Simulation summary

Formula	Symmetry	Case	Method	Remark	Result
ordered Sr2Si0.5Ge0.5O4	#22	-	r²SCAN	without LO-TO splitting	highest phonon wavenumber at q = 0 (without LO–TO splitting) 884 cm^-1
Y2ZrRh3	P-3m1	-	LDA	-	electronic density of states near the Fermi level (within about 0.2 eV) 0.658 states/eV per atom
Ga4Al2SbAs5	#5	-	PET-MAD-S 1.6 (machine-learned potential)	doubtful: the cell and its end members may not have kept one structure	mixing energy relative to Ga2AlSb3 and Ga2AlAs3 in the F222 structure 14.98 meV per atom
ScTiV2P2	#107	-	OFR2	-	formation energy from the elements -1.09 eV/atom
In7As2Sb5	#160	ε_[11-20] = -0.75%, uniaxial	HSE06	-	strain energy per atom 0.426 meV per atom; tension-positive uniaxial stress -0.551 GPa
NbW2VC4	#35	-	r2SCAN+SOC	-	electronic density of states near the Fermi level (within about 0.2 eV) 0.660 states/eV per atom
Be3ZnS2Se2	#160	under biaxial strain of -4.5% in the (0001) plane	PBEsol	-	strain energy per atom 40.98 meV per atom; mean in-plane normal stress in the tension-positive convention -9.339 GPa
ordered GaP0.25As0.5Sb0.25	#111	-	PBEsol	-	bulk modulus B0 67 GPa
Au2AgCu	#65	-	PET-OMAD-S (machine-learned potential)	-	isotropic shear modulus μ (Hill approximation) 38.80 GPa; modulus of elasticity (Hill average) 106.8 GPa; Poisson's ratio from the Hill-averaged bulk and shear moduli 0.376; polycrystalline longitudinal elastic wave velocity vl 3.600 km/s; polycrystalline transverse sound velocity 1.605 km/s; elastic-constant Debye temperature TD 215.8 K
ordered TiPTe0.5Se0.5	#44	-	HSE06	-	electronic density of states near the Fermi level (within about 0.2 eV) 0.044 states/eV per atom
Co2NiAl	#123	-	r²SCAN	-	electronic density of states near the Fermi level (within about 0.2 eV) 0.648 states/eV per atom; average Fermi velocity 2.561 10⁵ m/s; electron spin polarization in an energy window around EF -63.73 %; maximum site-projected spin moment 1.686 μB
PSCl	#156	-	LDA	-	orientationally averaged effective hole mass (harmonic average) 0.753 m0
CoAl2Si	#194	-	r²SCAN	without LO-TO splitting	highest phonon wavenumber at q = 0 (without LO–TO splitting) 423 cm^-1
NiAu2Zn	Pmmm	-	MACE-MPA-0 (machine-learned potential)	-	wavenumber of the lowest-lying optical phonon at the Brillouin zone centre (negative if imaginary) 68.21 cm^-1
Sn2PbSi	#122	-	PET-OMat-S (machine-learned potential)	-	average volume per atom 33.5 A^3/atom
MgCa3O4	#65	-	PBEsol	-	average volume per atom 12.6 A^3/atom